Calculated properties

LuAuGe (space group P6<sub>3</sub>mc), +1.5% biaxial strain in the (0001) plane by PET-OMAD-S (machine-learned potential) => energy relative to the unstrained cell 6.408 meV/atom, mean in-plane stress, positive in tension 3.464 GPa
AgCoO<sub>2</sub> (space group P6<sub>3</sub>/mmc), on the lattice of AgInO2 by GGA-PBEsol => mean distance to the nearest neighbour 2.132 Å, mean distance from the Co site to its 6 nearest neighbours 2.091 Å